DFT results

φ-In2Ag (I4/mcm), indium-site palladium, site fraction 1/16 by r2SCAN (remark: doubtful: the cells may differ in a second way, such as a distortion that only some of them made, so their differences needn't come from the stated change) → mean distance between the dopant and its 15 nearest neighbours 3.360 Å